Computed values

Ta2Si [I4/mcm] by PBEsol with spin–orbit coupling -> superconducting Tc for a Coulomb pseudopotential of 0.10 0.00 K, superconducting Tc for a Coulomb pseudopotential of 0.16 0.00 K
YPd2Sn [Fm-3m] by r2SCAN -> superconducting Tc for a Coulomb pseudopotential of 0.10 6.9 K, superconducting Tc for a Coulomb pseudopotential of 0.16 5.5 K
pyrite-type PdAs2 by r2SCAN -> superconducting Tc for a Coulomb pseudopotential of 0.10 0.00 K, superconducting Tc for a Coulomb pseudopotential of 0.16 0.00 K
BaSi [Cmcm] by r2SCAN -> superconducting Tc for a Coulomb pseudopotential of 0.10 0.00 K, superconducting Tc for a Coulomb pseudopotential of 0.16 0.00 K
Ti3N [P6322] by r2SCAN -> superconducting Tc for a Coulomb pseudopotential of 0.10 0.00 K, superconducting Tc for a Coulomb pseudopotential of 0.16 0.00 K
Pd5TlAs [P4/mmm] by PBEsol with spin–orbit coupling -> superconducting Tc for a Coulomb pseudopotential of 0.10 0.00 K, superconducting Tc for a Coulomb pseudopotential of 0.16 0.00 K
Ni2ZrSn [Fm-3m] by PBEsol with spin–orbit coupling -> superconducting Tc for a Coulomb pseudopotential of 0.10 3.5 K, superconducting Tc for a Coulomb pseudopotential of 0.16 1.9 K
SrGaGe [P63/mmc] by r2SCAN -> superconducting Tc for a Coulomb pseudopotential of 0.10 4.6 K, superconducting Tc for a Coulomb pseudopotential of 0.16 2.6 K
LaAu2 [P6/mmm] by r2SCAN -> superconducting Tc for a Coulomb pseudopotential of 0.10 1.7 K, superconducting Tc for a Coulomb pseudopotential of 0.16 0.78 K
Sc3As2S [P-3m1] by r2SCAN -> superconducting Tc for a Coulomb pseudopotential of 0.10 0.00 K, superconducting Tc for a Coulomb pseudopotential of 0.16 0.00 K
LaMg2Ni [Cmcm] by r2SCAN -> superconducting Tc for a Coulomb pseudopotential of 0.10 1.6 K, superconducting Tc for a Coulomb pseudopotential of 0.16 0.57 K
ScNiCu [Cmcm] by r2SCAN -> superconducting Tc for a Coulomb pseudopotential of 0.10 0.21 K, superconducting Tc for a Coulomb pseudopotential of 0.16 0.00 K
LaMgZn2In [I-4m2] by r2SCAN -> superconducting Tc for a Coulomb pseudopotential of 0.10 0.28 K, superconducting Tc for a Coulomb pseudopotential of 0.16 0.00 K
Sr2ScPd7P3 [I-4m2] by r2SCAN -> superconducting Tc for a Coulomb pseudopotential of 0.10 0.00 K, superconducting Tc for a Coulomb pseudopotential of 0.16 0.00 K
ZrMoP [P-62m] by r2SCAN -> superconducting Tc for a Coulomb pseudopotential of 0.10 0.00 K, superconducting Tc for a Coulomb pseudopotential of 0.16 0.00 K
Sr2Cu2Zn [Immm] by r2SCAN -> superconducting Tc for a Coulomb pseudopotential of 0.10 0.38 K, superconducting Tc for a Coulomb pseudopotential of 0.16 0.00 K
Sc4RhGa12 [Im-3m] by r2SCAN -> superconducting Tc for a Coulomb pseudopotential of 0.10 0.17 K, superconducting Tc for a Coulomb pseudopotential of 0.16 0.00 K
Nb4Mo3Ru [Pmmm] by r2SCAN -> superconducting Tc for a Coulomb pseudopotential of 0.10 0.10 K, superconducting Tc for a Coulomb pseudopotential of 0.16 0.00 K
Zr5Sb3As [P63/mcm] by PBEsol with spin–orbit coupling -> superconducting Tc for a Coulomb pseudopotential of 0.10 3.2 K, superconducting Tc for a Coulomb pseudopotential of 0.16 1.2 K
AlB2-type YB2 by r2SCAN -> superconducting Tc for a Coulomb pseudopotential of 0.10 2.0 K, superconducting Tc for a Coulomb pseudopotential of 0.16 0.31 K
Nb4CuSi [P4/mcc] by r2SCAN -> superconducting Tc for a Coulomb pseudopotential of 0.10 5.8 K, superconducting Tc for a Coulomb pseudopotential of 0.16 2.9 K
Ba2ZrNbO6 [Fm-3m] by r2SCAN -> superconducting Tc for a Coulomb pseudopotential of 0.10 0.00 K, superconducting Tc for a Coulomb pseudopotential of 0.16 0.00 K
Hf5Ge3 [P63/mcm] by r2SCAN -> superconducting Tc for a Coulomb pseudopotential of 0.10 0.00 K, superconducting Tc for a Coulomb pseudopotential of 0.16 0.00 K
YTe3 [Cmcm] by PBEsol with spin–orbit coupling -> superconducting Tc for a Coulomb pseudopotential of 0.10 0.21 K, superconducting Tc for a Coulomb pseudopotential of 0.16 0.00 K